First-principles data

[r2SCAN meta-GGA] Zn4TeSe3 (space group P-43m), neutral Te-on-Se antisite, 32-atom cell: mean outward relaxation of the nearest neighbours around the defect = 0.136 angstrom, maximum atomic displacement in the host lattice = 0.136 angstrom
[RPBE] tetragonal Li2Sn5 (space group P4/mbm), (100) surface plane, 5.1 Å thick: vacuum work function = 3.62 eV